PBE predicts that NaLaPb2O6 in I-42m (on the lattice of NaLaSn2O6) has a CBM effective mass of 0.20 m_0.
r²SCAN+D3(BJ) predicts that Hf2ZrS2Se4 in Cm (remark: doubtful) has a CBM effective mass of 0.57 m_0.
optB88-vdW predicts that AlScYN3 in Imm2 (remark: doubtful) has a CBM effective mass of 0.31 m_0.
PBE predicts that Li2TaNbO6 in R3 (remark: doubtful) has a CBM effective mass of 1.41 m_0.